DFT results

| crystal | symmetry | theory | mass density [g/cc] | energy relative to competing phases [meV per atom] | cohesive energy [eV per atom] | DOS at EF [per eV per atom] |
|---|---|---|---|---|---|---|
| BiPbPd2 | P-6m2, #187 | DFT (r2SCAN) | 11.72 | 3 | 3.62 | 0.49 |